Compound & Symmetry & Case & Functional & IP [eV] \\
\hline
tantalum mononitride (TaN) & I4_1md & (1 1 0) surface, t_film = 5.1 Å & r2SCAN & 3.23 \\